First-principles data

We ran r2SCAN on the Sc-Ti-Cu-Al compound ScTiCu4Al2 (I41/amd) and found that its position of the reflectivity dip is 420 nm and its dip reflectivity R_dip is 36 %. When CaLa3Se4 (calcium lanthanum selenide) (Pm-3m) is calculated with r²SCAN+rVV10, the position of the reflectivity dip is 430 nm and the dip reflectivity R_dip is 8 %. We ran r²SCAN+rVV10 on SrSnP (strontium tin phosphide) (P4/nmm) and found that its position of the reflectivity dip is 410 nm and its dip reflectivity R_dip is 27 %. When the La-Rh-Ir-Pt compound La6RhIr2Pt (R3) is calculated with r2SCAN, the position of the reflectivity dip is 610 nm and the dip reflectivity R_dip is 40 %. We ran r2SCAN on ordered Y3PTe0.5Se1.5 (C2/m) and found that its position of the reflectivity dip is 540 nm and its dip reflectivity R_dip is 11 %. We ran r2SCAN on the Mg-Ga-Al compound Mg6Ga5Al (Immm) and found that its position of the reflectivity dip is 570 nm and its dip reflectivity R_dip is 70 %. We ran r2SCAN on YCuP2 (yttrium copper phosphide) (Fmm2) and found that its position of the reflectivity dip is 620 nm and its dip reflectivity R_dip is 40 %. We ran r2SCAN on CaCu4Si3 (calcium copper silicide) (P4/mmm) and found that its position of the reflectivity dip is 450 nm and its dip reflectivity R_dip is 20 %. When the Ca-La-Mg compound Ca3LaMg8 (R3m) is calculated with r2SCAN, the position of the reflectivity dip is 440 nm and the dip reflectivity R_dip is 49 %. We ran r2SCAN on MnCoNiGe (manganese cobalt nickel germanide) (F-43m) and found that its position of the reflectivity dip is 460 nm and its dip reflectivity R_dip is 38 %. We ran r2SCAN on LaMgSn (P63/mmc) and found that its position of the reflectivity dip is 480 nm and its dip reflectivity R_dip is 45 %. We ran r2SCAN on NiZnGe (nickel zinc germanide) (P4/nmm) and found that its position of the reflectivity dip is 420 nm and its dip reflectivity R_dip is 39 %.